Computed values

Q: What does r2SCAN meta-GGA give for Cr4OS3Cl4 (#25)?
A: The largest local spin magnetic moment μ_spin is 3.087 Bohr magnetons.

Task: estimate the MACE-MPA-0 (machine-learned potential) result for MnFe3 (#10).
Answer: Voigt–Reuss–Hill shear modulus 80.95 GPa, aggregate Young's modulus Y (VRH) 197.4 GPa, ν_VRH 0.219, longitudinal sound velocity vl (polycrystalline) 5.261 km s⁻¹, aggregate shear-wave velocity VS 3.155 km s⁻¹ and Debye temperature from elastic wave velocities 462.3 K

Q: What does DFT (PBEsol) give for β-Y2Si2O7 (#12)?
A: The direction-averaged hole mass mh (harmonic mean) is 2.496 m0.

Q: What does DFT (PBEsol) give for In3AlGa2N6 (#157) (uniaxially strained by -3% along [0001])?
A: The volume per atom is 13.0 Å³/atom.

Task: estimate the MACE-MPA-0 (machine-learned potential) result for InGaP2 (P3m1).
Answer: B0 68 GPa

Q: What does DFT-LDA give for TaO2F (#131) ((100) in-plane biaxial strain of -0.8%)?
A: The elastic strain energy is 3.753 meV/atom and the mean biaxial stress (tension positive) is -5.289 GPa.

Q: What does PET-MAD-S 1.6 (machine-learned potential) give for IrInAs (#216)?
A: The B0 is 128 GPa.

Task: estimate the DFT (PBE) result for LiCdC12 (#191).
Answer: DOS near EF (about ±0.4 eV) 0.134 states/eV per atom, elastic stiffness constant C11 576.5 GPa, elastic stiffness constant C12 93.63 GPa, elastic stiffness constant C13 -0.17 GPa, elastic stiffness constant C33 2.09 GPa and elastic stiffness constant C44 0.08 GPa